Simulation summary

Crystal	System	Functional	Remark	Binding energy (positive if bound) relative to interstitial F 8.6 Å into the Si0.25Ge0.75 (Fermi level at the VBM of Si0.25Ge0.75) [eV]	Binding energy (positive if bound) relative to interstitial F 8.6 Å into the Si0.25Ge0.75 (Fermi level at mid-gap of Si0.25Ge0.75) [eV]	Binding energy (positive if bound) relative to interstitial F 8.6 Å into the Si0.25Ge0.75 (Fermi level at the CBM of Si0.25Ge0.75) [eV]
a Ge dangling bond (backed by two Si and one Ge) with added F near the interface of SiO2 on relaxed Si0.25Ge0.75(001)	0.9 Å into the Si0.25Ge0.75 from interface 1	hybrid DFT (HSE06)	one site in one model; the site was built around H, so may be tight; a lower structure may be missing; not checked against measurements	2.36	1.98	1.14